Simulation summary

formula, case, functional, remark, "polarisation jump ΔP across the wall, oxygen not leaving its cation tetrahedron [μC cm⁻²]"
180° wall with an (110) wall plane in the polar o-phase (Pca2_1) of Hf₀.₇₅Zr₀.₂₅O₂, "a twin that exchanges a and b, by the operation (b,-a,-c), cations ordered with one Zr in each 12-atom cell", DFT-r2SCAN, not checked against measurements, 104.1